{"formula": "silicon", "case": "hydrogen in an interstitial position next to a substitutional zinc dopant (Hᵢ–Zn(Si)), charge 0, spin 1/2, about C1 symmetry, nucleus: Si with 3 Si at 2.32 to 2.35 Å and 1 Zn at 2.39 Å, with the most spin", "xc": "DD-PBE0 on HSE06 geometries", "remark": "probably depends on the cell's size; the isotropic part lacks core polarization", "²⁹Si Fermi contact term [MHz]": -36.3, "axial component b of the ²⁹Si hyperfine tensor (A∥ = a + 2b) [MHz]": -19.7}